Computed values

When V2SiO4 (space group Fd-3m) is calculated with r2SCAN+U, the frequency of the lowest-lying optical mode is 209 cm-1. We ran r²SCAN on Al3Co2 (space group I4/mmm) and found that its bulk modulus K is 161 GPa. When L12 Ni3Ge(111) is calculated with r²SCAN, the WF is 4.91 eV. When ZnAg2GeTe4 (space group I-4) is calculated with AMSET without the carriers' screening of phonons (r2SCAN's bands fitted to HSE06's, with spin-orbit coupling), the n-type Seebeck coefficient S (10¹⁹ cm⁻³, 600 K, AMSET) is -241 μV/K, the 1/τ_POP (electrons, pure crystal, 600 K) is 28.0 per ps and the relative contribution of polar optical phonons to electron scattering in the pure crystal at 600 K is 83 %. We ran r²SCAN on Mg2Cd2Te3Se (space group C2) and found that its electronic dielectric permittivity εel (r2SCAN meta-GGA) is 5.85. When alpha-Bi2Pd (space group C2/m) is calculated with r2SCAN+rVV10, the total magnetic moment per atom is 0.00 μ_B/atom. We ran LDA on Sr3Ag4Ga4 (space group Immm) and found that its E_form is -0.37 eV/atom. We ran r²SCAN on BeCu2SiS4 (space group I-42m) and found that its r2SCAN-BTE phonon thermal conductivity at room temperature, maximised over all directions is 10.42 W m⁻¹ K⁻¹.